formula, symmetry, system, functional, remark, mh* (harmonic average over directions) [m₀]
P-gold(I) bromide, -, "2D slab, 3L", revTPSS, doubtful, 0.435
MgGeCS, "Pmm2, No. 25", -, rSCAN, doubtful, 0.782